First-principles data

PBEsol on r2SCAN geometries gives an extra Ga atom in amorphous Ti37Al27C36 (relaxed from the largest voids, mean over sites) (remark: the same calculation in r2SCAN missed its lab check; a learned potential made the glass; an estimate, as the glass settled further at some sites; some hops don't start from their lowest state; single hops understate the barrier to diffusion) a solution energy at the saddle point of the lowest-barrier hop, relative to bulk Ga of 1.35 eV. r2SCAN gives an O atom (bonded to 1 In, 1 Ga and 2 Zn; 3.71 Å from the defect) at interstitial H (charge -1; as a hydroxyl; nearest metals Ga at 2.2 Å, Zn at 2.3 Å, In at 2.4 Å, In at 3.0 Å and In at 3.0 Å) in amorphous multicomponent oxide with In, Ga and Zn cations in a mole ratio of 2:1:1 (remark: such values missed their lab check; a learned potential made the glass; it may ionize in a larger cell; metals trap two of the electrons, and in HSE06 such forms are almost never as stable as charge +1) a C_Q(¹⁷O) of 3.06 MHz and an electric field gradient asymmetry parameter of 0.69. r2SCAN-D4//ωB97X-D3(BJ) gives the gas-phase protolysis Hf(N(CH3)2)3Cp + N2H4 → Hf(N(CH3)2)3(NH2NH) + CpH (remark: the same calculation in ωB97M-V missed its lab check on activation energies) an enthalpy of activation at 298 K (singlet pathway, from separated reactants) of 56.6 kJ mol⁻¹. ωB97X-V predicts that the pre-reaction complex of the gas-phase protolysis ReCl5 + CH3OH → Re(CH3O)Cl4 + HCl (S = 1) has a Re-Cl internuclear distance for the bond broken in going from reactants to products of 2.33 angstrom, a bond order (Mayer) of the Re–Cl bond broken on going from reactants to products of 0.97, a H-O internuclear distance for the bond broken in going from reactants to products of 0.97 angstrom, a bond order (Mayer) of the H–O bond broken on going from reactants to products of 0.92, a separation of the rhenium and oxygen atoms between which the reaction forms a bond of 2.20 angstrom and a Mayer bond order for the rhenium–oxygen bond established in the course of the reaction of 0.38. r2SCAN-D4//ωB97X-D3(BJ) predicts that the reactant complex of the gas-phase ligand exchange TiHBr3 + AlH3 → TiH2Br2 + AlH2Br (singlet) (remark: not checked against measurements) has an enthalpy relative to the separated reactants at 298 K of -142.3 kJ mol⁻¹. PBEsol predicts that polar orthorhombic (Pca21) HfO2 with Ti on 12.5% of the cation sites ((001) layer under equibiaxial strain of -2%, one Hf28Ti4O64 special quasi-random cell, domain-wall-free switching with interchange of spacer and polar sublayers) (remark: the same calculation in r2SCAN+rVV10 missed its lab check; real films switch at far lower fields) has an ideal coercive field from the steepest point of the switching energy profile, forward of 19.3 MV/cm and a backward intrinsic coercive field (maximum-slope estimate from the switching path) of 18.9 MV/cm. LDA gives PbTiO3 with the perovskite structure ((110) film at -2% biaxial strain, space group Pm, pseudocubic axes a ≤ b, single domain at 0 K and fixed strain) (remark: the same calculation in r2SCAN+rVV10 missed its lab check; the cell is polar, so this may be a frozen ferroelectric's response; one mode may be slightly unstable) a static relative permittivity εr (lowest principal value) of 41.1, a middle eigenvalue of ε_static of 184 and a highest principal value of the static permittivity tensor of 221. HSE06 ΔSCF on r2SCAN geometries gives a Zn atom (neighbours O at 1.94, 1.95 and 2.15 Å; H at 1.62 Å; nearest metal Zn at 2.78 Å; 1.62 Å from the defect) at an O vacancy with one H 2.2 Å away (charge -1; as H on metal; the missing O was bonded to 2 Ga and 2 Zn; the metals nearest to the vacant site are Ga at 1.4 Å, Ga at 1.6 Å, Zn at 2.1 Å, Zn at 2.6 Å and Zn at 2.7 Å) in amorphous gallium-zinc oxide (1:1 Ga:Zn) (remark: not checked against measurements; a learned potential made the glass; metals trap two of the electrons; without the cell's charged background, about 0.2 eV higher per unit of positive charge) a Zn 2p chemical shift in binding energy, referenced to the average of all Zn sites in the defect-free film of -0.22 eV. r2SCAN predicts that a vacancy of Al next to a vacancy of N in wurtzite AlN (space group P63mc) (net spin 1 μB at charge +1 and 0 μB at charge 0, in a metastable form at charge 0) (remark: from an extrapolated curve; such barriers missed their lab check, and real ones can be far lower) has a classical thermal barrier for hole capture from the 1D configuration-coordinate model, starting charge state 0 of 0.43 eV. LDA predicts that rs-GaN with 4.17 cation% Li and 4.17 cation% Nb (cell and ions relaxed to zero stress, single Ga44Li2Nb2N48 SQS cell) (remark: not checked against measurements) has a cell length a of 4.198 angstrom. r2SCAN + Landauer transport predicts that the Σ27 (115)[1-10] symmetric tilt GB in fcc Cu containing B (interstitial impurity, 1.0 impurity atoms per nm²) (remark: this method missed its lab check on pure metals' clean boundaries; may depend on the cell's size; may not be converged; the boundary changed form in its last relaxation) has a ΔRA relative to the clean boundary of 0.066 fΩ m², an ASR (area-specific resistance) of 0.188 fΩ m², an average probability of electron reflection of 17.5 % and a conductance per area from the Landauer formula of 0.9315 ×10¹⁵ S/m². DD-RSH-CAM predicts that Ir replacing Ti (Ir_Ti) in rhombohedral BaTiO3 (space group #160) has a most positive thermodynamically stable charge state of 4 e and a minimum stable charge state of -1 e. HSE06 gives Hg replacing Si (Hg_Si) in beta-Si3N4 (charge +1, spin 3/2, about C1 symmetry, nucleus: Si with 4 N at 1.71 to 1.74 Å, 1.74 Å from the atom with the most spin, the lower in isotropic coupling's size of 2 such) (remark: the ground state is unsure; the isotropic part lacks core polarization) a ²⁹Si isotropic hyperfine coupling constant of 9.58 MHz and an anisotropic HF interaction constant b for ²⁹Si (defined by A∥ = a + 2b) of -0.11 MHz. ωB97M-V//ωB97X-D3(BJ) gives the entrance-channel complex of the protolysis PtF6(g) + CH3CH(CH3)OH(g) → Pt(CH3CH(CH3)O)F5(g) + HF(g) (S = 1) (remark: not checked against measurements; strong spin-orbit coupling is left out) an enthalpy relative to the separated reactants at 298 K of -174.6 kJ mol⁻¹. r2SCAN+rVV10 on rev-vdW-DF2 geometries gives an ordered monolayer of the amine C12H27N (R-NH2 → RNH2*, R = dodecyl) on bare rutile SnO2(110) (2.33 molecules per nm², 1 per cell) (remark: not checked against measurements; sensitive to the slab's thickness) a SAM formation energy per molecule vs the unfunctionalized surface and gas-phase precursor (negative if exothermic) of -3.12 eV. PBEsol on r2SCAN+rVV10 geometries gives an unsupported (-111) nanosheet comprising 6 cationic layers of m-ZrO2 (P21/c) (H2O coverage of 2 per face, 1 Sr in place of Zr and 1 missing O per 44 Å² cell, central-layer dopants) (remark: not checked against measurements; sensitive to the arrangement of H) a size of the change in the vacuum-level discontinuity caused by doping of 0.04 eV. r2SCAN on r2SCAN+rVV10 geometries predicts that the reaction Si-O + CH3OH → Si-OCH3 + H-O of one molecule with one Si-O bond in PSG with a 1:8 P:Si atomic ratio (modeled as Si32P4O74) (on average for 3 bonds taken as representative) (remark: the same calculation in r2SCAN+rVV10 missed its lab check on reaction energies; the glass is a bond-switching model) has a reaction energy ΔE referenced to the isolated molecule and the bare glass, negative if favorable of 0.99 eV. HSE06-D3(BJ)//r2SCAN+rVV10 gives the reaction PH3(g) → PH2* + H* (dissociative adsorption; PH2 goes to the Ga atom and H to the N atom) at two bonded surface atoms (bare Ga and bare N) on bare GaAs(110) (in-plane supercell area 1.35 nm²) (remark: r2SCAN+rVV10 missed its lab check on barriers) an activation energy with respect to the adsorbed reactant of 1.02 eV, a relative energy of the transition state (zero = separated reactants) of 0.07 eV and a barrier for the reverse reaction of 1.86 eV. ωB97M-V/SMD//B3LYP-D4 predicts that the third transition state in the aqueous cleavage of the Si-N bond of Si(NH2)(OH)2-NH2 (a cluster model of silicon nitride) by F⁻ with NH4⁺ (3 further explicit waters, etchant at 1 mol/L, its parts already together, associative path; at this point: Si-N breaks) has a Si–N(leaving group) Wiberg bond index of 0.16, a net atomic charge of the silicon centre from intrinsic atomic orbitals of 1.90 e and an intrinsic atomic orbital (IAO) charge of the departing nitrogen of -0.83 e. RPBE predicts that an O–Cl defect pair (O_S–Cl_S) in molybdenite (MoS2) (space group #194) (2H polytype, at the measured lattice, charge +1, C3v symmetry, local vibrational mode: the highest of 3) has a harmonic wavenumber of 511 1/cm. rev-vdW-DF2 predicts that an ordered monolayer of the phosphonic acid C7H9O3P (R-PO(OH)2 → RPO3H* + ½ H2, R = benzyl) on unmodified TiN (100) surface (molecular coverage 3.74 nm⁻², 1 per periodic cell) (remark: this kind of calculation missed its lab check; such changes were mostly too negative) has a work function shift ΔΦ on coating of 0.53 eV. HSE06 predicts that Sc replacing Zn (Sc_Zn) in cubic ZnTe (net magnetization 0 μB (q = +1), 1 μB (q = 0)) (remark: such energies were too low in their lab check) has an Eem for electron capture at q = +1 (vertical, if radiative) of 0.38 eV, a vertical excitation energy from the defect level to the CBM, initial charge state 0 of 0.73 eV, a vertical emission energy for radiative hole capture at charge state 0 of 1.51 eV and an E_opt (vertical), hole photoionization to the valence band from charge +1 of 1.86 eV. r2SCAN+rVV10 predicts that Ba-alloyed SrTiO3 perovskite with 4 Ba on the Sr sublattice per 8 formula units (one quasi-random cell, (111) film at -2% biaxial strain, space group Cc, pseudocubic axes a ≤ b ≤ c) (remark: this method missed its lab check; functionals disagree on whether it's polar; for one orientation of the dopants; the cell is polar, so this may be a frozen ferroelectric's response; r2SCAN+rVV10 missed a lab check of how strain shifts anatase's soft mode; omits the quantum motion that keeps real SrTiO3 non-polar) has a wavenumber of the soft transverse optical phonon polarised along a of 135 1/cm, a soft phonon frequency for polarization along b of 135 1/cm, a soft-mode frequency ωs in the c direction of 100 1/cm, a soft-mode share of the a-axis lattice permittivity of 0.13, a soft-mode fraction of the ionic dielectric constant along b of 0.13 and a soft-mode fraction of the ionic dielectric constant along c of 0.18. r2SCAN-D4//ωB97X-D3(BJ) (ωB97X-V for some structures) gives the protonolysis reaction ReCl5 + (CH3)3CNH2 → Re((CH3)3CNH)Cl4 + HCl in the gas phase (remark: the same calculation in ωB97M-V missed its lab check on activation energies; strong spin-orbit coupling is left out) a H(TS) − H(separated reactants) at 298 K on the triplet (S = 1) surface of -11.4 kJ mol⁻¹. DD-r2SCAN gives a Si-vacancy complex (Va_C–Si_C) in C (space group #227) (net magnetization 1 μB (q = +1), 2 μB (q = 0)) (remark: such values missed their lab check) a lattice relaxation energy in charge state +1, starting from the relaxed structure of charge state 0 of 0.07 eV, a HR factor, q = +1, starting at the q = 0 geometry of 0.92, an effective harmonic phonon energy of the q = +1 potential energy curve in the +1/0 configuration coordinate diagram of 76 meV, a lattice relaxation energy in charge state 0, starting from the relaxed structure of charge state +1 of 0.08 eV, a HR factor, q = 0, starting at the q = +1 geometry of 0.97 and an effective harmonic phonon energy of the q = 0 potential energy curve in the +1/0 configuration coordinate diagram of 83 meV. HSE06 ΔSCF on r2SCAN geometries predicts that an O atom (neighbours Ga at 1.81 Å (which has 3 O), Zn at 1.89 Å (4 O), Ga at 2.00 Å (5 O); 2.78 Å from the defect) at an O vacancy holding one H (charge +1; as H on metal; the missing O was bonded to 3 Ga; nearest metals Ga at 1.6 Å, Ga at 2.0 Å, Ga at 3.0 Å, Ga at 3.1 Å and Zn at 3.3 Å) in amorphous gallium-zinc oxide (5:1 Ga:Zn) (remark: not checked against measurements; a learned potential made the glass; includes a lasting rearrangement of the glass; without the cell's charged background, about 0.2 eV higher per unit of positive charge) has an O 1s chemical shift in binding energy, referenced to the average of all O sites in the defect-free film of -0.62 eV. PBEsol + defect scattering theory predicts that a vacancy–Re defect pair (Va_Co–Re_i) in CoSi2 (space group #225) (in a hole beside the vacant site) (remark: not checked against measurements) has a specific residual resistivity (dilute limit) of 22.4 μΩ cm per at.%. LAK ΔSCF on r2SCAN geometries predicts that a Hf atom (bonded to 5 O at 1.99 to 2.22 Å, 1 H at 2.31 Å and 1 Pt at 3.00 Å; bonded to the added H; 3.0 Å into the monoclinic HfO2(010) from the electrode's outer plane) at H on O's site (1.7 Å into the monoclinic HfO2(010) from the electrode's outer plane) in a stack of m-HfO2(010) clad between Pt(111) electrode layers (remark: atoms' shifts narrowly missed their lab check; one small model of the interface; the frozen core made Hf's shifts 21% too large in test molecules) has a Hf 4f core-level shift (CLS) referenced to the same atom in the defect-free cell of 0.20 eV. ωB97X-D3(BJ) predicts that the product complex for the gas-phase ligand-exchange reaction HfI4 + In(CH3)3 → Hf(CH3)I3 + In(CH3)2I (multiplicity = 1) has a separation of the indium and iodine atoms between which the reaction forms a bond of 2.83 angstrom and a Mayer bond order for the indium–iodine bond established in the course of the reaction of 0.53. DD-RSH-CAM gives Pd replacing Bi (Pd_Bi) in alpha-Bi2Se3 (remark: spin-orbit coupling matters here, and is left out; less sure for a partly filled d or f shell; a charge may not be stable; this method missed its lab check) a (+/0) donor level above the valence band of 0.11 eV, a (+/0) donor level below the conduction band of 0.63 eV, a (0/−) acceptor level above the valence band of 0.26 eV and a (0/−) acceptor level below the conduction band of 0.48 eV. TASK predicts that Si on C's site near the interface of SiO2 on the polar faces of 4H-SiC (model 3) (6.4 Å into the 4H-SiC from interface 1, the Si face, (0001), of 4H-SiC against SiO2, at a site bonded to 4 Si) (remark: one site in one model; the same calculation in HSE06 missed its lab check) has a spacing of the (q/q−1) and (q+1/q) charge transition levels, U_eff = ε(q/q−1) − ε(q+1/q), at q = +1 of 0.53 eV. transition-state theory with Eckart tunneling on ωB97M-V//ωB97X-D3(BJ) gives the gas-phase protolysis ScCp3 + CH3OH → Sc(CH3O)Cp2 + CpH (remark: this method missed its lab check on rates; overstated, as the saddle lies below the reactants) a log10(k∞/k_coll) at 100 °C of -1.7, a log10(k∞/k_coll) at 200 °C of -2.4, a log10(k∞/k_coll) at 300 °C of -2.9 and a log10(k∞/k_coll) at 400 °C of -3.1.